Calculated properties

Task: estimate the optB86b-vdW result for a 4-layer MoSe2 nanosheet in an AbA-BcB-CaC-BcB arrangement (stacking order: bottom → top, anions: uppercase) (remark: not checked against measurements; sensitive to the choice of valence shells).
Answer: E_b per interface 24.98 meV Å⁻²

Task: estimate the LDA result for a bilayer of GaSe-type In2SSe (S-In-In-Se from the bottom) sliding from AbbA BaaB to AbbA CbbC stacking (stacking order: bottom → top, anions: uppercase) (remark: not checked against measurements; the LDA lacks long-range dispersion).
Answer: interlayer binding energy (in AbbA CbbC stacking) 9.95 meV/Å²

Task: estimate the LDA result for a bilayer of GaSe-type Ga2SSe (S-Ga-Ga-Se from the bottom) on ZrS2 sliding from AbC AbbA to AbC BccB stacking (site letters run upward, cations lowercase and anions uppercase, layers constrained to equal in-plane lattice constants) (remark: not checked against measurements; the LDA lacks long-range dispersion).
Answer: interlayer binding energy (in AbC AbbA stacking) 11.26 meV/Å²